Computed values

r2SCAN+rVV10 run on monoclinic Mg4Si2O7(NH2)(OH) [Cm], (1 0 1)-oriented surface finished: surface energy γ = 0.90 J/m²
r2SCAN run on hexagonal tungsten osmium carbide W3OsC2 [P-6m2], (20-21)-oriented surface finished: surface energy γ = 3.52 J/m²
r2SCAN run on orthorhombic magnesium palladium hydride Mg2Pd2H [Cmce], (1 1 0)-oriented surface finished: surface energy γ = 1.09 J/m²
r2SCAN run on rhombohedral Cr6Co3NiSi2C2 [R-3m], (10-11)-oriented surface finished: surface energy γ = 2.38 J/m²
r2SCAN+rVV10 run on BiPa2S6 [P-3], (2-1-11) surface finished: surface energy γ = 0.72 J/m²
r2SCAN run on trigonal lithium iron ruthenium oxide Li2Fe2Ru2O9 [P3c1], (11-20)-oriented surface finished: surface energy γ = 1.45 J/m²
r2SCAN run on tetragonal Sc2NiCu intermetallic [P4/mmm], (1 1 0)-oriented surface, spin polarization neglected finished: surface energy γ = 1.40 J/m²
r2SCAN+rVV10 run on rhombohedral ScNbMn4 intermetallic [R3m], (20-25)-oriented surface finished: surface energy γ = 2.31 J/m²
r2SCAN run on tetragonal ZrRh4Ir intermetallic [P4/mmm], (1 1 2)-oriented surface finished: surface energy γ = 2.42 J/m²
r2SCAN run on orthorhombic lanthanum manganese iron carbide La3MnFe2C6 [Amm2], (1 1 1)-oriented surface finished: surface energy γ = 1.35 J/m²
r2SCAN run on monoclinic sodium beryllium oxide Na2BeO2 [P21/c], (0 0 1)-oriented surface finished: surface energy γ = 0.72 J/m²
r2SCAN run on tetragonal Ti2CrAl5 intermetallic [P4/mmm], (1 1 2)-oriented surface finished: surface energy γ = 1.52 J/m²
r2SCAN run on cubic TiMnFeAl intermetallic [F-43m], (1 1 0)-oriented surface finished: surface energy γ = 1.97 J/m²
r2SCAN run on monoclinic erbium rhodium silicide Er2RhSi2 [C2/m], (2 0 -1)-oriented surface finished: surface energy γ = 1.21 J/m²
r2SCAN+rVV10 run on Fe7Ge [Im-3m], (211) surface finished: surface energy γ = 2.69 J/m²
r2SCAN run on hexagonal lithium barium arsenide LiBaAs [P-6m2], (0001)-oriented surface finished: surface energy γ = 0.67 J/m²
r2SCAN run on orthorhombic CsK2LiGe2Si2 [Pnma], (0 1 1)-oriented surface (remark: perhaps lowered by a distortion) finished: surface energy γ = 0.33 J/m²
r2SCAN run on tetragonal Ti4MnIn3 intermetallic [P4/mmm], (2 0 1)-oriented surface finished: surface energy γ = 1.27 J/m²
r2SCAN run on triclinic ZnGe2(NH3)2(CH3)2SeS3 [P1], (0 0 1)-oriented surface finished: surface energy γ = 0.13 J/m²
r2SCAN run on rhombohedral Al3O3N [R-3m], (11-23)-oriented surface finished: surface energy γ = 2.29 J/m²
r2SCAN+rVV10 run on LiZn2ScS4 [P3m1], (10-16) surface (remark: may be polar) finished: surface energy γ = 0.77 J/m²
r2SCAN run on orthorhombic yttrium niobium oxide YNb2O6 [Pnma], (1 0 1)-oriented surface finished: surface energy γ = 1.21 J/m²
PBEsol run on monoclinic MoCo intermetallic [P21/m], (1 0 2)-oriented surface finished: surface energy γ = 2.83 J/m²
r2SCAN run on hexagonal niobium manganese phosphide NbMn4P5 [P-6m2], (10-11)-oriented surface (remark: perhaps lowered by a distortion) finished: surface energy γ = 1.43 J/m²
r2SCAN+rVV10 run on rhombohedral indium tin telluride In2SnTe [R3m], (0001)-oriented surface finished: surface energy γ = 0.38 J/m²
PBEsol run on orthorhombic iron nickel germanide FeNi2Ge3 [Pnma], (1 0 1)-oriented surface finished: surface energy γ = 1.70 J/m²
r2SCAN+U run on monoclinic manganese molybdenum fluoride Mn2MoF7 [Cc], (1 0 0)-oriented surface (remark: may be polar) finished: surface energy γ = 0.80 J/m²
r2SCAN run on monoclinic potassium silver molybdenum sulfide K8Ag2MoS8 [Cc], (1 0 0)-oriented surface finished: surface energy γ = 0.21 J/m²
r2SCAN run on orthorhombic BeSiN2 [Pna21], (1 2 0)-oriented surface finished: surface energy γ = 2.52 J/m²
r2SCAN+rVV10 run on rhombohedral BiGeTe3 [R3m], (01-12)-oriented surface finished: surface energy γ = 0.35 J/m²
r2SCAN+rVV10 run on orthorhombic Ba3Mn2As2Te2 [Pnma], (0 1 1)-oriented surface finished: surface energy γ = 0.65 J/m²
PBEsol run on tetragonal Pd2CoIn intermetallic [I4/mmm], (1 1 2)-oriented surface finished: surface energy γ = 1.52 J/m²